formula; case; functional; remark; difference between the polarities in the two interfaces' mean electron barrier (polarized up minus down) [eV]; energy difference between the polarities (polarized up minus down) [J/m²]
shorted metal-ferroelectric-metal structure of Pca2_1 Hf0.5Zr0.5O2(001) with Ti-terminated TiN(111) as top and bottom electrodes; 8 cation planes thick, ordered alloy, rock-salt TiN strained to fit the film, abrupt single-domain model, polarization counted from cubic fluorite, with 1/2 O removed and 1/2 F added for each outermost cation at its top interface; PBEsol on r²SCAN+rVV10 geometries; not checked against measurements; 0.15; -0.10